Simulation summary

r2SCAN gives MnCoGe (P-62m) a resistivity times mean free path along worst axis of 20.8 ×10⁻¹⁶ Ω m² and a spin polarisation of current of 84 %. r2SCAN+rVV10 predicts that Cs2CaCuBr5 (Cmc21) has a formation energy of -1.76 eV per atom. r2SCAN predicts that TiNbSi (P-62m) has an interband ε2 (3 eV) of 15 and an interband ε2 (5 eV) of 10. r2SCAN+U predicts that Mn2Sn3O8 (C2/m, No. 12) has a bulk over shear modulus of 2.97, a longitudinal sound speed of 5.70 km/s, a transverse sound speed of 2.75 km/s, a mean sound speed of 3.09 km/s, a Debye temperature of 391 K and a minimum lattice thermal conductivity of 1.1 W/(m K). r2SCAN predicts that Sc4In5Ga2 (P2/m) has a mean Bader charge (Sc) of 1.37 e, a mean Bader charge (In) of -0.67 e and a mean Bader charge (Ga) of -1.06 e. r2SCAN+rVV10 gives Fr5NpO6 (C2/m, No. 12) a volume of 24.5 Å³ per atom. r2SCAN gives Ti2TaNb (P4/mmm) a field gradient Vzz (Ti) of 0.11 ×10²¹ V/m², a field gradient's asymmetry (Ti) of 0.00, a quadrupole coupling size (Ti) of 0.631 MHz, a highest NQR line (Ti) of 0.135 MHz, a field gradient Vzz (Ta) of 3.08 ×10²¹ V/m² and a field gradient's asymmetry (Ta) of 0.00. r2SCAN gives Sc2NiIn2Sn4 (Cmmm) a formation energy of -0.38 eV per atom. r2SCAN+U+rVV10 predicts that CsNiCoCl6 (P312, No. 149) has a nearest neighbours (Co–Cl) of 2.28 Å, a nearest neighbours (Ni–Cl) of 2.39 Å and a nearest neighbours (Cs–Cl) of 3.40 Å. r2SCAN predicts that CaPd4In2Ga (R-3m, No. 166) has a mean Bader charge (Ca) of 1.39 e, a mean Bader charge (Pd) of -0.70 e, a mean Bader charge (In) of 0.43 e and a mean Bader charge (Ga) of 0.56 e. r2SCAN+U gives SrCoP2O7 (P21/c, No. 14) a field gradient Vzz (Sr) of 3.48 ×10²¹ V/m², a field gradient's asymmetry (Sr) of 0.84, a quadrupole coupling size (Sr) of 25.7 MHz, a highest NQR line (Sr) of 4.03 MHz, a field gradient Vzz (Co) of 8.39 ×10²¹ V/m² and a field gradient's asymmetry (Co) of 0.90. r2SCAN predicts that CaY2Au4Al (R-3m, No. 166) has an absorption of a small sphere in water (400 to 700 nm) of 23 μm²/μm³ and an absorption of a small sphere in water (700 to 1350 nm) of 4.7 μm²/μm³. r2SCAN+U gives Ba2Mo3O10 (C2/m) a hole mass (along b) of 0.85 m_e and a hole mass (along a) of 12 m_e. r2SCAN predicts that SrY2Zn6 (P6/mmm) has a reflectance (450 nm) of 38 %, a reflectance (550 nm) of 59 %, a reflectance (633 nm) of 68 % and a reflectance (650 nm) of 69 %. r2SCAN predicts that Ti6PdAl3 (P21/m) has a nearest neighbours (Ti–Ti) of 2.68 Å, a nearest neighbours (Ti–Pd) of 2.74 Å, a nearest neighbours (Pd–Al) of 2.75 Å and a nearest neighbours (Ti–Al) of 2.76 Å. r2SCAN gives V2Rh3 (Immm, No. 71) a formation energy of -0.38 eV per atom. r2SCAN+rVV10 gives Al2Si2O5(OH)4 (P1, No. 1) an electrons per atom (filled shells, Al 3p) of 0.7, a band centre from the valence band top (filled shells, Al 3p) of -3.69 eV, an electrons per atom (filled shells, H 1s) of 0.3, a band centre from the valence band top (filled shells, H 1s) of -5.56 eV, an electrons per atom (filled shells, Si 3p) of 0.9 and a band centre from the valence band top (filled shells, Si 3p) of -5.09 eV. r2SCAN predicts that Mn4CoAl5 (P4/mmm, No. 123) (remark: metallic, and in good metals electrons carry most of the heat) has an electronic thermal conductivity by Wiedemann Franz at 300 K (PBEsol) of 39 W/(m K), a bulk over shear modulus of 1.18, a longitudinal sound speed of 6.38 km/s, a transverse sound speed of 4.02 km/s, a mean sound speed of 4.42 km/s, a Debye temperature of 555 K and a minimum lattice thermal conductivity of 1.4 W/(m K). r2SCAN gives Na2Cu2MnTe4 (C2/m) a magnetic moment of 0.41 μB per atom. r2SCAN gives TaNbFe (Ima2, No. 46) a sizes of spin moments (with spin-orbit coupling, Fe) of 1.83 μB. r2SCAN+rVV10 gives K2Cu2NpTe4 (C2/m, No. 12) a hole mass (along b) of 0.32 m_e and a hole mass (at 2° from a) of 8.7 m_e. r2SCAN gives TaMn4Zn (F-43m, No. 216) a field gradient Vzz (Ta) of -5.27 ×10²¹ V/m², a field gradient's asymmetry (Ta) of 0.00, a quadrupole coupling size (Ta) of 404 MHz, a highest NQR line (Ta) of 86.5 MHz, a field gradient Vzz (Mn) of -3.67 ×10²¹ V/m² and a field gradient's asymmetry (Mn) of 0.66. r2SCAN predicts that Zr4Mo2In3C3 (C2/c, No. 15) has a states at the Fermi level per eV per atom of its element (Zr 4d) of 0.48, a states at the Fermi level per eV per atom of its element (Mo 4d) of 0.74, a states at the Fermi level per eV per atom of its element (In 5s) of 0.013, a states at the Fermi level per eV per atom of its element (In 5p) of 0.14 and a states at the Fermi level per eV per atom of its element (C 2p) of 0.065. r2SCAN predicts that Sc2Pd2Ge (C2/c) has a quadrupole coupling size (Pd) of 200 MHz, a highest NQR line (Pd) of 56.6 MHz, a field gradient Vzz (Ge) of -2.89 ×10²¹ V/m², a field gradient's asymmetry (Ge) of 0.48, a quadrupole coupling size (Ge) of 13.7 MHz and a highest NQR line (Ge) of 2.24 MHz. r2SCAN predicts that Li4TiSnO6 (C2) has an electron mass (at 6° from a) of 1.7 m_e, an electron mass (along b) of 1.9 m_e and an electron mass (at 6° from the normal to the ab plane) of 15 m_e. r2SCAN+rVV10 gives Tl2Hg2PaI6 (C2/m, No. 12) an electrons per atom (filled shells, Tl 6s) of 2.0, a band centre from the valence band top (filled shells, Tl 6s) of -5.27 eV, an electrons per atom (filled shells, Tl 6p) of 0.9, an electrons per atom (filled shells, Hg 5d) of 10, a band centre from the valence band top (filled shells, Hg 5d) of -5.35 eV and an electrons per atom (filled shells, Pa 6d) of 2.4. r2SCAN predicts that TmRhGe (Pnma, No. 62) has an absorption of a small sphere in water (400 to 700 nm) of 15 μm²/μm³ and an absorption of a small sphere in water (700 to 1350 nm) of 6.5 μm²/μm³. r2SCAN+rVV10 predicts that BaLa2Se4 (I-42d, No. 122) has a bulk over shear modulus of 1.85, a longitudinal sound speed of 4.05 km/s, a transverse sound speed of 2.27 km/s, a mean sound speed of 2.52 km/s, a Debye temperature of 247 K and a minimum lattice thermal conductivity of 0.51 W/(m K). HSE06 gives BaPdGe (P213) a computed band gap of 0.00 eV. HSE06 gives Ba2GaSbO6 (Fm-3m, No. 225) a computed band gap of 2.14 eV. r2SCAN predicts that Ni6In2AlSn3 (Pmm2, No. 25) has a mean Bader basin volume (Ni) of 13.8 Å³, a mean Bader basin volume (In) of 19.1 Å³, a mean Bader basin volume (Al) of 10.2 Å³ and a mean Bader basin volume (Sn) of 21.9 Å³. r2SCAN predicts that La2Pt3GaAl4 (P-4m2, No. 115) has a reflectance (450 nm) of 51 %, a reflectance (550 nm) of 52 %, a reflectance (633 nm) of 62 % and a reflectance (650 nm) of 64 %.